Simulation summary

Formula  Space group  Case  Functional  Remark  Result
La₂ScAlO₆  #187  -  GGA-PBEsol  without LO-TO splitting  highest zone-center phonon frequency 857 cm-1
Hf₃ZrO₈  #115  under an applied pressure of 12 GPa  PET-MAD-S 1.6 (machine-learned potential)  -  volume 10.6 Å³/atom